Calculations on the step in which adsorbed (CH3)2NNH2 and adsorbed O react to give adsorbed CH3N(CH2)NH2 and adsorbed OH on Ru(0001) with r2SCAN+rVV10//rev-vdW-DF2 (remark: the same calculation in rev-vdW-DF2 missed its lab check) yield an activation energy relative to the separately adsorbed reactants of 1.40 eV.